Computed values

aluminium nitride, zirconium on the aluminum site neighboring scandium on the aluminum site, charge -1, spin 1, about Cs symmetry, nucleus: Al with 4 N at 1.87 to 1.88 Å, 2.89 Å from the atom with the most spin, mean of 2 alike; DFT-HSE06 (remark: the isotropic part lacks core polarization); ²⁷Al isotropic hyperfine coupling constant: 3.40 MHz; ²⁷Al dipolar hyperfine coupling b (A∥ = a_iso + 2b): 0.79 MHz
the gas-phase ligand exchange ScBr3 + SiCl4 → ScBr2Cl + SiBrCl3; ωB97X-D3(BJ); length of the reacting Sc–Br bond in the first reactant: 2.41 Å; Mayer bond order of the reacting Sc-Br bond in the first reactant: 1.12; q_Hirshfeld(Sc) in the first reactant: 0.59 e; r(Si-Cl) for the reacting bond of reactant 2: 2.02 Å; Mayer bond index for the Si-Cl bond that reacts in the second reactant: 1.25; q_Hirshfeld(Si) in reactant 2: 0.34 e
anatase TiO2 (I41/amd), Y on Ti's site next to Y on Ti's site, charge -1, spin 1/2, about C1 symmetry, nucleus: Y with 6 O at 2.09 to 2.37 Å, part of the defect, 2.37 Å from the atom with the most spin; DD-PBE0 on HSE06 geometries (remark: the isotropic part lacks core polarization); ⁸⁹Y isotropic hyperfine coupling constant: 3.88 MHz; ⁸⁹Y uniaxial hyperfine constant (A∥ − a_iso)/2: -0.38 MHz
bixbyite diindium trioxide, zinc on the indium site neighboring titanium on the indium site, charge +1, spin 1/2, on the In site with 6 O at a mean 2.19 Å and the In site with 6 O at a mean 2.19 Å, about C1 symmetry, nucleus: In with 6 O at 2.12 to 2.29 Å, 4.79 Å from the atom with the most spin; DFT-HSE06 (remark: a lower, rearranged state exists); CQ(¹¹⁵In): -117 MHz; asymmetry of the EFG tensor: 0.61; net unpaired spin inside the atomic Voronoi polyhedron: 0.000 electrons; s contribution to the site's PAW-sphere spin magnetisation: -0.002 electrons; d-orbital spin population in the atom's PAW sphere: 0.002 electrons
amorphous In-Ga-O with In:Ga = 1:5, Ga atom (bonded to 5 O; 3.45 Å from the defect) at interstitial H (charge -1; as H on metal; nearest metals Ga at 1.5 Å, Ga at 2.6 Å, Ga at 2.7 Å, In at 2.8 Å and Ga at 3.1 Å); HSE06 on r2SCAN geometries (remark: such values missed their lab check; a learned potential made the glass; usually not the lowest form at this charge; includes a lasting rearrangement of the glass; the sign means little, as η is near 1); ⁷¹Ga quadrupole coupling constant (C_Q): 17.1 MHz
Co(tmeda)Cl2 adsorbed on Si-terminated CoSi2(111) precovered with 8.1 Cl per nm², 1.49 nm² cell, tmeda: tetramethylethylenediamine; rev-vdW-DF2 (remark: the surface itself rearranges); Co-N bond length of the adsorbed species: 2.10 Å; maximum C-N bond length within the adsorbate: 1.49 Å; C–C bond length in the adsorbate: 1.52 Å; maximum Co-Cl bond length within the adsorbate: 2.15 Å
rhodium monosilicide (Pnma), vacancy-mediated migration of silver, substitutional on the Si site, paired with a Si vacancy, b < a < c setting, chemical potentials limited by the elemental phases or spontaneous vacancy formation, competing compounds neglected; optB86b-vdW on r2SCAN geometries (remark: the same calculation in r2SCAN missed its lab check; diffusion in real samples may be far faster); Q with thermal equilibrium vacancies (Rh-rich limit): 1.89 eV; Q with thermal equilibrium vacancies (Si-rich limit): 3.46 eV
HfSiO4 (I41/amd), N on O's site, net spin 1 μB at charge +2 and 0 μB at charge +1, in a metastable form at charge +1; HISS (remark: one charge is never the lowest (negative U); the same atoms are lower as another defect; such values missed their lab check); classical (Franck-Condon) emission energy for radiative electron capture at charge +2: 4.71 eV; vertical electron photoionization energy of the defect in charge state +1: 7.50 eV; photon energy of vertical emission on hole capture at charge +1, if radiative: 0.71 eV; optical ionization energy (vertical) for hole detrapping from charge +2: 3.50 eV
monoclinic zirconium(IV) oxide (P21/c), vanadium on the zirconium site, net spin moment: 1 μB for charge +2, 0 μB for charge +1; DFT-r2SCAN (remark: the same atoms are lower as another defect; one charge would lose its carrier to a band; the host itself traps this carrier about as well; this method missed its lab check); (+2/+1) double donor level above the valence band: -0.17 eV; (+2/+1) double donor level below the conduction band: 4.32 eV
titanium(IV) carbide (Fm-3m), argon trapped by the carbon vacancy, Ar coordinated by 6 Ti and 12 C; DFT-r2SCAN; Ar LVM energy (lowest of 3 modes, fixed host): 37 meV; energy quantum of the second-highest of the three localised argon vibrations with the host held fixed: 37 meV; highest vibrational mode energy ħω of Ar (host atoms fixed): 37 meV
reaction of H3PO4 with SiF3–N(CH3)2 (model compound for SiCN) that cleaves the Si–N linkage in aqueous solution, 3 additional explicit water molecules, 1 M etchant, associative mechanism; LC-ωPBE-D3(BJ)/SMD//B3LYP-D4 (remark: this method missed its lab check; the change with temperature is unreliable; another path, with a much lower barrier, may be taken instead; rough, as its top isn't a saddle; ωB97M-V's Si-N barriers are far below those from measured etch rates); log10 of the per-bond transition state theory rate in s⁻¹ at 80 °C in 1 M etchant: 2.5; log10 of the per-bond transition state theory rate in s⁻¹ at 160 °C in 1 M etchant: 4.7
C-type yttrium sesquioxide, oxygen interstitial neighboring an oxygen interstitial, charge +1, spin 1/2, about C1 symmetry, nucleus: O with 4 Y at 2.21 to 2.33 Å, 2.88 Å from the atom with the most spin; r2SCAN on HSE06 geometries (remark: in a test radical the isotropic part was over 25% off the all-electron value); isotropic ¹⁷O hyperfine constant A_iso: -5.22 MHz; anisotropic ¹⁷O hyperfine coupling constant b (A∥ = a + 2b): -4.97 MHz
boron nitride (P63/mmc), layered hexagonal, tensile strain along [10-10], remaining stress components relaxed to zero; r2SCAN+rVV10; smallest Christoffel matrix eigenvalue ρv² over all directions at 15% tensile strain: 7.3 GPa
α-cristobalite SiO2(101) with 4.9 single silanols per nm², then modified (added HCl: 3.7 per nm²), recoil ejection of H from the surface, kick along the outward normal to the H atom and not to its ligands, which has 1 H-Cl bond to the surface or its ligands and lies 0.40 Å below the highest atom, 1.63 nm² cell at 0 K; PBEsol on r2SCAN geometries (remark: not checked against measurements); frozen-geometry removal energy E_rem of neutral H: 4.58 eV
Cu2Al3 (P-3m1), free-standing 1.84 nm thick (10-10) film, 16 atomic layers, both faces Al-terminated; DFT-r2SCAN; electronic density of states at the Fermi energy, N(EF): 0.346 states/(eV atom)
gaseous ReO2, name: rhenium dioxide; G0W0@ωB97X-D3(BJ)//ωB97X-D3(BJ) (remark: not checked against measurements); electron binding energy of occupied level 7, numbered downward from the highest with degenerate levels taken together: 14.1 eV; electron binding energy of occupied level 8, numbered downward from the highest with degenerate levels taken together: 14.4 eV; electron binding energy of occupied level 9, numbered downward from the highest with degenerate levels taken together: 14.7 eV; electron binding energy of occupied level 10, numbered downward from the highest with degenerate levels taken together: 14.9 eV; electron binding energy of occupied level 11, numbered downward from the highest with degenerate levels taken together: 15.4 eV; electron binding energy of occupied level 12, numbered downward from the highest with degenerate levels taken together: 28.4 eV
clean (111) surface of iridium, band of the Hf-Cl stretch of Cl bonded to Hf and Ir (one mode per cell) at the reacting site after the step HfCl4 → HfCl3* + Cl*, in-plane cell area of 1.0 nm²; rev-vdW-DF2 (remark: such values missed their lab check in r2SCAN+rVV10; the product may have lower forms); band position (harmonic approximation): 311 cm-1
amorphous In-Zn oxide (In:Zn = 5:1), O atom (bonded to 2 In and 2 Zn; 3.88 Å from the defect) at interstitial H (charge -1; as a hydroxyl; nearest metals Zn at 2.5 Å, In at 2.6 Å, In at 2.6 Å, In at 2.7 Å and In at 3.1 Å); HSE06 on r2SCAN geometries (remark: such values missed their lab check; a learned potential made the glass; it may ionize in a larger cell; metals trap two of the electrons, and in HSE06 such forms are almost never as stable as charge +1; includes a lasting rearrangement of the glass); C_Q(¹⁷O): 3.86 MHz
titanium (P63/mmc), self-supporting film (orientation (10-11), thickness 2.9 nm), 26-atomic-layer slab, Ti-terminated on both sides with an unrelaxed first interlayer spacing of 0.37 Å; PBEsol on rescaled r2SCAN geometries (remark: functionals differ widely on its moments); max. site magnetic moment: 0.39 Bohr magnetons; minimum atomic magnetic moment m_min (negative when opposite to the largest moment): -0.02 Bohr magnetons; Σμ_i over all atoms in the 26-atom cell: 1.04 Bohr magnetons
amorphous phase of In-Ga-Zn-O with 3:2:1 cation stoichiometry, O atom (of a hydroxyl; neighbours In at 2.15 Å (which has 6 O), In at 2.19 Å (5 O), Zn at 2.42 Å (5 O); H at 0.985 Å; 0.98 Å from the defect) at interstitial H (charge +1; as a hydroxyl; nearest metals In at 2.4 Å, In at 2.6 Å, Ga at 2.6 Å, Ga at 2.6 Å and Zn at 2.7 Å), broadening of 1 eV, energy axis shifted so the ZnO peak matches experiment; r2SCAN with a full core hole (remark: not checked against measurements; a learned potential made the glass); O K-edge absorption cross section at the 1st of 3 peaks: 0.88 Mb; O K-edge absorption cross section at the 2nd of 3 peaks: 1.25 Mb; O K-edge absorption cross section at the 3rd of 3 peaks: 1.23 Mb
magnesium monoxide, oxygen vacancy defect neighboring titanium on the magnesium site, charge +1, spin 1/2, about C2v symmetry, nucleus: Mg with 5 O at 2.06 to 2.10 Å, 4.23 Å from the atom with the most spin; DFT-HSE06 (remark: the isotropic part lacks core polarization); ²⁵Mg A-tensor eigenvalue closest to zero: 2.95 MHz; ²⁵Mg HFC principal component Aii (middle in magnitude): 2.96 MHz; ²⁵Mg HFC principal component Aii (largest in magnitude): 3.45 MHz
HfZrO4 (Pc), Y on Hf's site next to interstitial H, polar orthorhombic phase, Hf and Zr in alternate (001) planes, charge -1, spin 1/2, about C1 symmetry, nucleus: O with 1 Hf at 2.10 Å, 2 Zr at 2.13 to 2.20 Å and 1 Y at 2.38 Å, 2.2 Å from the atom with the most spin; r2SCAN on HSE06 geometries (remark: this charge is never the stable one; in a test radical the isotropic part was over 25% off the all-electron value); isotropic ¹⁷O hyperfine constant A_iso: -13.3 MHz; anisotropic ¹⁷O hyperfine coupling constant b (A∥ = a + 2b): -5.63 MHz
O vacancy in the interfacial region of orthorhombic HfO2(100) on amorphous Al2O3, 0.0 Å into the amorphous Al2O3 from interface 1, total charge +1, reaction: H in the O vacancy → the vacancy + H on a nearby anion; r2SCAN + transition-state theory with a kT/h prefactor (remark: one path at one site in one model; not checked against measurements); log10 of the ZPE-corrected forward rate constant in s⁻¹ at 125 °C: -20.4; log10 of the ZPE-corrected forward rate constant in s⁻¹ at 400 °C: -6.5
amorphous Ga-Zn-O with Ga:Zn = 1:2, O atom (bonded to 3 Zn; 2.81 Å from the defect) at an O vacancy with one H 3.9 Å away (charge -1; as H on metal; the missing O was bonded to 1 Ga and 3 Zn; the metals nearest to the vacant site are Zn at 1.5 Å, Zn at 1.6 Å, Zn at 1.8 Å, Zn at 2.0 Å and Zn at 3.3 Å); LAK on r2SCAN geometries (remark: such values missed their lab check; a learned potential made the glass; metals trap two of the electrons, and in HSE06 such forms are almost never as stable as charge +1); C_Q(¹⁷O): 3.98 MHz